DFT results

gas-phase ion-pair formation e⁻ + Si(NMe2)3(NEtMe) → Si(NMe2)3⁻ + NEtMe⁺ (rearranged) + e⁻
functional: r2SCAN-D4//ωB97X-D3(BJ)
remark: not checked against measurements
thermochemical threshold Eth(0 K): 8.29 eV

electron-impact ion-pair formation from gas-phase AsF2Br giving AsF2⁺ and Br⁻
functional: CCSD(T)//ωB97X-D3(BJ)
remark: not checked against measurements
thermochemical threshold Eth(0 K): 8.58 eV

dissociative electron attachment to gas-phase SiHClBr yielding Cl⁻ and SiHBr
functional: PBE0-D3(BJ)//ωB97X-D3(BJ)
remark: not checked against measurements
thermochemical threshold Eth(0 K): -0.02 eV

the gas-phase dissociative ionization e⁻ + IrCp(chd) → IrCp⁺ + chd + 2 e⁻, chd: 1,3-cyclohexadiene
functional: PBE0-D3(BJ)//ωB97X-D3(BJ)
remark: not checked against measurements
thermochemical threshold Eth(0 K): 11.35 eV

electron-impact ion-pair formation from gas-phase ClO2F giving ClOF⁺ and O⁻
functional: CCSD(T)//ωB97X-D3(BJ)
remark: not checked against measurements
thermochemical threshold Eth(0 K): 12.33 eV

the gas-phase dissociative ionization e⁻ + AsOBr → AsBr⁺ + O + 2 e⁻
functional: PBE0-D3(BJ)//ωB97X-D3(BJ)
remark: not checked against measurements
thermochemical threshold Eth(0 K): 13.71 eV

gas-phase dissociative ionization e⁻ + InEt2Cl → InEtCl + C2H5⁺ + 2 e⁻
functional: B2GP-PLYP-D3(BJ)//ωB97X-D3(BJ)
remark: not checked against measurements
thermochemical threshold Eth(0 K): 10.41 eV

gas-phase dissociative electron attachment e⁻ + GaCl2(OtBu) → GaCl2⁻ + OtBu
functional: B2GP-PLYP-D3(BJ)//ωB97X-D3(BJ)
remark: not checked against measurements
thermochemical threshold Eth(0 K): 0.84 eV